| Crystal | Space group | System | Method | Remark | Electron effective mass m* [m_e] |
|---|---|---|---|---|---|
| CdI2-type silicon(IV) sulfide | - | under 2 GPa pressure | r2SCAN | - | 0.36 |
| Ca3GeO5 | P-43m, No. 215 | - | HSE06 | - | 0.42 |
| K4Au2PBi | Amm2, No. 38 | under uniaxial strain of -1% in the [100] direction | HSE06 | - | 0.36 |
| weberite-type NbLa3O7 | Pnma, No. 62 | ε_biax = -2.4% in the (100) plane | HSE06 | doubtful | 1.70 |
| VKN2 | Fd-3m, No. 227 | - | LDA | - | 0.19 |
| AlAgMg2S4 | Aem2, No. 39 | - | PBEsol | - | 0.23 |
| Rb3SbF6 | R3, No. 146 | ε_biax = +2% in the (0001) plane, all other strains zero | PBEsol | - | 2.08 |
| C3H20N4O10 | Fmm2, No. 42 | under 3 GPa pressure | r2SCAN+D3(BJ) | - | 0.64 |
| FeCaSrN2 | C2/m, No. 12 | under uniaxial strain of -0.75% in the [100] direction | r2SCAN | - | 1.11 |
| Lu2CN2O2 | P-3m1, No. 164 | - | PBEsol | - | 0.62 |
| monoclinic AlNbO4 | C2/m | +0.75% uniaxial strain along [010] | r2SCAN+D3(BJ) | doubtful | 1.33 |
| zinc-blende beryllium monosulfide | F-43m, No. 216 | ε_biax = -0.75% in the (111) plane | WC | - | 0.36 |
| CuSrSeF | P4/nmm, No. 129 | ε_biax = -0.75% in the (001) plane | PBEsol | - | 0.24 |
| ordered In1.5Al0.5O3 | R3, No. 146 | under 9 GPa pressure | PBEsol | - | 0.22 |
| hydrogen bromide phase III | Cmc21, No. 36 | ε_biax = +1.2% in the (001) plane | rev-vdW-DF2 | - | 0.37 |
| ordered W0.25Mo0.75Se2 | P-6m2, No. 187 | ε_biax = -3% in the (0001) plane | LDA | - | 0.44 |